Computed values

When a supported Ni_3 cluster on θ-TaN(0001) terminated by a complete NH layer at the next N positions (best structure from the search, no reaction with the substrate) is calculated with RPBE (remark: the same calculation in r2SCAN+rVV10 missed its lab check; a much lower form counts as reacted only by a slightly stretched bond; rests on an intact structure that is metastable against reacting with the surface; an idealized termination), the dissociation energy for loss of one atom as an isolated adatom is 1.78 eV.

When a 3-atom Mo cluster on the bare m-WO3(001) surface (best structure from the search, no reaction with the substrate) is calculated with PBEsol (remark: the same calculation in r2SCAN+rVV10 missed its lab check; an atom lies within the surface; may include a change of the surface itself; includes a change of depth between the clusters; rests on an intact structure that is metastable against reacting with the surface), the dissociation energy for loss of one atom as an isolated adatom is 0.02 eV.